| Crystal | Space group | Functional | Remark | Heat of formation [eV atom⁻¹] |
|---|---|---|---|---|
| monoclinic Li3SbSe3S | Cm, #8 | HSE | - | -0.9 |
| rhombohedral Mg2NBr | R-3m, #166 | PET-OMat-S+D3(BJ) (machine-learned potential) | - | -1.2 |
| SrAg2Si2 | I4/mmm | WC | - | -0.4 |
| HfPdCuSn2 | I-4m2 | BEEF-vdW | - | -0.1 |
| monoclinic Si7C | Pm, #6 | HSE | - | 0.2 |
| cubic Lu3GaN | Pm-3m, #221 | vdW-DF2 | - | -0.9 |
| cubic Ca6Ge2O | Fm-3m, #225 | GGA-PBEsol | - | -1.0 |
| monoclinic Ta2NbCN2 | Pm, #6 | r2SCAN+SOC | - | -1.0 |
| RbI2 | I4/mmm | GGA-PBEsol | - | -1.2 |
| HfRe | Pm-3m | r²SCAN | - | -0.3 |
| TiAg2Al3 | Pm | HSE | - | -0.2 |
| cubic Ba2ZrSnO6 | Fm-3m, #225 | HSE | - | -2.9 |
| tetragonal AlNiP | I4/mmm, #139 | r²SCAN | - | -0.4 |
| Hf2Cu3Ga | R-3m | r²SCAN | - | -0.2 |
| tetragonal Mg2Ir2P | P4/mbm, #127 | TM | - | -0.4 |
| monoclinic In2C3 | C2/m, #12 | GGA-PBEsol | - | 0.9 |
| orthorhombic PtCu | Pmma, #51 | AM05 | doubtful: it includes the strain energy of another functional's geometry | -0.1 |
| BaAs | P-62m | r2SCAN+SOC | doubtful: it includes the strain energy of another functional's geometry | -1.3 |
| cubic YSn3Sb4 | Pm-3m, #221 | HSE | doubtful: it includes the strain energy of another functional's geometry | -0.2 |
| NbMo3CN3 | P3m1 | OFR2 | doubtful: it includes the strain energy of another functional's geometry | -0.7 |
| HfReS2Te2 | P3m1 | TM | doubtful: it includes the strain energy of another functional's geometry | -0.5 |
| Ti2InN MAX phase | - | r²SCAN | - | -1.2 |
| rhombohedral InAu2Sb | R-3m, #166 | optB86b-vdW | - | -0.1 |
| trigonal Zr2SSe2Te | P3m1, #156 | HSE | doubtful: it includes the strain energy of another functional's geometry | -1.5 |
| PdNi2Ga | P4/mmm | LAK | doubtful: it includes the strain energy of another functional's geometry | -0.2 |
| tetragonal BeCuAgGeTe4 | I-4, #82 | vdW-DF2 | - | -0.1 |
| orthorhombic CsCuSe | Cmcm, #63 | GGA-PBEsol | - | -0.6 |
| trigonal BaVAsO6 | P312, #149 | RPA@r2SCAN | - | -2.3 |
| SrInGaSe4 | I222 | GGA-PBEsol | - | -1.0 |
| CaPd2Ag4 | I4/mmm | r²SCAN | - | -0.2 |
| tetragonal dimanganese arsenide | P4/nmm, #129 | AM05 | - | -0.2 |
| rhombohedral ZnSiS3 | R-3, #148 | GGA-PBEsol | - | -0.6 |